Within LAK, Ag₄As₂Mg (space group R-3m) is found to have a DOS within ~0.2 eV of E_F of 0.074 states/eV per atom. ZrPdCuIn (space group F-43m) was studied in r²SCAN, where its volume equals 17.1 A^3/atom. Within rSCAN, Co₂Ge₃Hf₃W (space group Amm2) (remark: doubtful: it includes the strain energy of another functional's geometry) is found to have an E_f of -0.55 eV atom⁻¹. Within PBEsol, La2InTe (space group Imma) is found to have a DOS within ~0.4 eV of E_F of 0.777 states/eV per atom and a total-energy difference E − E(ordered R-3m) of 6.064 meV atom⁻¹. Within PBEsol, Sr2PtGe (space group R3m) is found to have a bulk modulus K of 25 GPa. MgZnSSe (space group R3m) (+2% biaxial strain in the (10-10) plane) was studied in CHGNet 0.3.0+D3(BJ) (machine-learned potential), where its strain-induced change in total energy equals 2.365 meV atom⁻¹ and its average of the two in-plane principal stresses (tension taken as positive) equals 0.878 GPa. CdS₃Sn₂ (space group I4/mmm) was studied in MACE-MPA-0 (machine-learned potential) (remark: without LO-TO splitting), where its top zone-centre optical mode equals 247 cm^-1. Zr5Ta (space group P-62m) was studied in r2SCAN+rVV10, where its volume equals 22.2 A^3/atom.